Computed values

[Tersoff (force field)] wurtzite Si0.5Ge0.5: G_Hill = 56.95 GPa, Hill Young's modulus EH = 140.0 GPa, relative energy vs. the P3m1 polymorph = 1.52 meV/atom